Computed values

[r²SCAN] YIrB4 in I4/mmm, 193Ir Mössbauer resonance: Mössbauer quadrupole splitting of iridium = 2.19 mm/s, principal component of the electric field gradient at the iridium site = 14.2 ×10²¹ V/m², ηQ(Ir) = 0.11
[r²SCAN] Hf2RuIr in Cmcm, 193Ir Mössbauer resonance: Mössbauer quadrupole splitting of iridium = 2.90 mm/s, principal component of the electric field gradient at the iridium site = 18.3 ×10²¹ V/m², ηQ(Ir) = 0.41
[r²SCAN] Mg8RuIr2 in Immm, 193Ir Mössbauer resonance: Mössbauer quadrupole splitting of iridium = -2.64 mm/s, principal component of the electric field gradient at the iridium site = -16.7 ×10²¹ V/m², ηQ(Ir) = 0.38
[r²SCAN+rVV10] YAuBi2 in P4/nmm, 197Au Mössbauer resonance: Mössbauer quadrupole splitting of gold = -0.44 mm/s, principal component of the electric field gradient at the gold site = -4.19 ×10²¹ V/m², ηQ(Au) = 0.00
[r²SCAN] IrPdSb4 in P21/c, 193Ir Mössbauer spectrum: Mössbauer quadrupole splitting of iridium = -1.28 mm/s, principal component of the electric field gradient at the iridium site = -7.50 ×10²¹ V/m², ηQ(Ir) = 0.84
[r²SCAN] CaRhAu in Imma, 197Au Mössbauer resonance: Mössbauer quadrupole splitting of gold = -3.32 mm/s, principal component of the electric field gradient at the gold site = -31.3 ×10²¹ V/m², ηQ(Au) = 0.07
[r²SCAN] GeIrS in P21/c, 193Ir Mössbauer resonance: Mössbauer quadrupole splitting of iridium = 2.65 mm/s, principal component of the electric field gradient at the iridium site = 17.0 ×10²¹ V/m², ηQ(Ir) = 0.27
[r²SCAN] Rb2AuBrF8 in Immm, 197Au Mössbauer spectrum: Mössbauer quadrupole splitting of gold = -2.00 mm/s, principal component of the electric field gradient at the gold site = -18.6 ×10²¹ V/m², ηQ(Au) = 0.27
[r²SCAN] ScZrAu in Cmcm, 197Au Mössbauer resonance: Mössbauer quadrupole splitting of gold = 1.10 mm/s, principal component of the electric field gradient at the gold site = 10.3 ×10²¹ V/m², ηQ(Au) = 0.01
[r²SCAN] YIrSi in P4/nmm, 193Ir Mössbauer resonance: Mössbauer quadrupole splitting of iridium = -0.62 mm/s, principal component of the electric field gradient at the iridium site = -4.05 ×10²¹ V/m², ηQ(Ir) = 0.00
[r²SCAN] Ir2ZrSn in P63/mmc, 193Ir Mössbauer resonance: Mössbauer quadrupole splitting of iridium = -3.49 mm/s, principal component of the electric field gradient at the iridium site = -22.6 ×10²¹ V/m², ηQ(Ir) = 0.00
[r²SCAN] YAu2In in P63/mmc, 197Au Mössbauer spectrum: Mössbauer quadrupole splitting of gold = -0.60 mm/s, principal component of the electric field gradient at the gold site = -5.70 ×10²¹ V/m², ηQ(Au) = 0.00
[r²SCAN] Y2Rh3Au in R-3m, 197Au Mössbauer resonance: Mössbauer quadrupole splitting of gold = -2.64 mm/s, principal component of the electric field gradient at the gold site = -24.9 ×10²¹ V/m², ηQ(Au) = 0.00
[r²SCAN] SrIrAl4 in Pmma, 193Ir Mössbauer resonance: Mössbauer quadrupole splitting of iridium = -1.31 mm/s, principal component of the electric field gradient at the iridium site = -7.86 ×10²¹ V/m², ηQ(Ir) = 0.72
[r²SCAN] NiIrZn2 in P4/mmm, 193Ir Mössbauer resonance: Mössbauer quadrupole splitting of iridium = -0.23 mm/s, principal component of the electric field gradient at the iridium site = -1.50 ×10²¹ V/m², ηQ(Ir) = 0.00
[r²SCAN] Sr4Au2Zn in R-3m, 197Au Mössbauer resonance: Mössbauer quadrupole splitting of gold = -1.22 mm/s, principal component of the electric field gradient at the gold site = -11.5 ×10²¹ V/m², ηQ(Au) = 0.00